First-principles data

formula, space group, theory, remark, net spin moment [μ_B/atom]
AlC14Cr3Mg14O48, "R3, no. 146", r2SCAN, the magnetic order is undecided, 0.04
chalcopyrite BeCN2, "I-42d, no. 122", r2SCAN, -, 0.00
Ag4P3, P6/mmm, r²SCAN+rVV10, -, 0.00
GaS2, "Cc, no. 9", r²SCAN+rVV10, -, 0.00
La2NiS5Zn, "Ima2, no. 46", r²SCAN+rVV10, -, 0.00
P4PtSi2, "P21/c, no. 14", r²SCAN+rVV10, -, 0.00
Au3SbSe4, "P-1, no. 2", r²SCAN+rVV10, -, 0.00
Ga3P4, Cmc21, r²SCAN+rVV10, -, 0.00
Co9Si4V3, "Pm-3m, no. 221", PBEsol, -, 0.68
BiKO6Re2, "Pmn21, no. 31", r²SCAN+rVV10, -, 0.00
As3CoMo2, "Immm, no. 71", r²SCAN+rVV10, -, 0.00
In2Mg2S5, "P-3m1, no. 164", r²SCAN+rVV10, -, 0.00
MnO2Sr, "P3m1, no. 156", r²SCAN+U, -, 0.00
TlCuCd3Zn7Co2S13, Cm, r2SCAN, -, 0.00
LaTh2Os2Ga2, Immm, r2SCAN, -, 0.00
AlZrMoS5, I-4m2, r²SCAN+rVV10, the magnetic order is undecided, 0.02